crystal & symmetry & method & result \\
\hline
tetragonal NiGdP$_2$ & P4/nmm & PET-OMat-S (machine-learned potential) & volume 17 A^3/atom \\
tetragonal Pt$_2$ScY & P4/mmm & SCAN+rVV10 & density of electronic states g(E) within roughly 0.2 eV on either side of the Fermi level 0.519 states/eV per atom; average electron speed at the Fermi level 7.388 10⁵ m/s \\